First-principles data

r²SCAN predicts that BiKO$_{6}$Zr$_{2}$ in P4mm, no. 99 has an enthalpy of formation of -2.81 eV/atom. GGA-PBEsol predicts that CoMnSnTi in F$\bar{4}$3m, no. 216 has a N(E) within ~0.2 eV of E$_{F}$ of 0.306 states/eV per atom and a Fermi velocity averaged over the Fermi surface of 1.520 10⁵ m/s.